First-principles data

formula & method & E$_f$ [eV/atom] & experimental value \\
\hline
rhombohedral titanium trifluoride & BEEF-vdW & -3.45 & formation enthalpy = -1435.5 kJ/mol (298.15 K) \\